With HSE06, we obtain for a (110) film of Ru2Co2NiSi10 (about 9 Å thick (on the ordered crystal's own axes), with Ir for the outermost Co) a computed bandgap of 0.00 eV.
With rVV10, we obtain for a free-standing 2D crystal of Zr$_2$TiMoSe$_8$ [C2/m] (2 layers) a computed bandgap of 0.00 eV.
With HSE06, we obtain for the (001) surface of Mn2Pd6Ag [C2/m] (7.8 Å film) (remark: not the ground state) a computed bandgap of 0.00 eV.
With rVV10, we obtain for ordered WTe$_{0.25}$S$_{1.75}$ [Pm] a computed bandgap of 0.00 eV.
With SOGGA, we obtain for NbSn$_2$ [I4/mmm] a computed bandgap of 0.00 eV. Experiment gives NbSn2 (Fddd) a band gap of 0 eV (a metal, no gap).
Calculations on Ti2MoCu [Fm-3m] with WC yield a computed bandgap of 0.00 eV.
Calculations on a (100)-oriented surface of FrNa$_2$P [Pmmn] (9.9 Å film) with HSE12s yield a computed bandgap of 0.52 eV.
With HISS, we obtain for the (001) surface of Ta4Pd [Fmmm] (11.1 Å film) a computed bandgap of 0.00 eV.